First-principles data

Compound, Method, Remark, Energy difference between substitutional Mo and the most stable state of Mo there [eV], Excess energy of the Mo_Ir–V_Ir defect complex over the most favorable Mo state there [eV]
Mo transport along the Σ11 (113)/[11̄0] symmetric tilt grain boundary in face-centred cubic Ir, DFT (r2SCAN), this method missed its lab check, 0.00, 1.45